Task: estimate the SevenNet-0 (machine-learned potential) result for S3Se3TaY (Pm) (remark: doubtful: it includes the strain energy of another functional's geometry).
Answer: formation energy -0.9 eV per atom

Task: estimate the PET-OMat-S (machine-learned potential) result for InN3Sc2 (C2/m).
Answer: formation energy -1.2 eV per atom